Calculated properties

[DFT (PBEsol)] LiNa3O4Sr2 (Cm, No. 8), (100) plane strained biaxially by +1%: calculated bandgap = 2.8 eV
[PET-OMat-S (machine-learned potential)] Cu5In (C2/m), +3% biaxial strain in the (001) plane, other dimensions held (remark: without LO-TO splitting): highest Γ-point phonon frequency = 207 1/cm
[r2SCAN meta-GGA] BiInO2S (P4mm) (remark: doubtful: two programs disagree under PBEsol): directional harmonic mean hole mass ⟨1/mh*⟩⁻¹ = 0.881 m_0
[HSEsol] Ca2IrCdC (P4/mmm), on the lattice of Ca2IrAgC: calculated bandgap = 0.0 eV
[DFT (PBEsol)] Au2CaS3SnTe (Cm, No. 8): Hill-averaged shear modulus GH = 11.32 GPa, isotropic Young's modulus in the Voigt–Reuss–Hill (VRH) scheme = 31.28 GPa, νH = 0.381, polycrystalline longitudinal sound velocity = 3.063 km/s, transverse sound velocity vt of the polycrystalline aggregate = 1.342 km/s
[DFT (PBEsol)] GeNa2PbSe4 (Cm, No. 8), +2.25% equibiaxial strain in (010), other strain components zero (remark: without LO-TO splitting): highest Γ-point phonon frequency = 260 1/cm
[v2-sregTM] CuLi2RbS2 (I4/mmm, No. 139): calculated direct gap Eg,dir = 3.026 eV
[HSE06 hybrid DFT] ZnLaYAl (F-43m) (remark: without LO-TO splitting): highest Γ-point phonon frequency = 219 1/cm